Simulation summary

With HISS+SOC, we obtain for a (100)-oriented surface of Ta2Nb (space group No. 139) (11.5 Å film) an average DOS within approximately ±0.2 eV of the Fermi level of 0.717 states/eV per atom.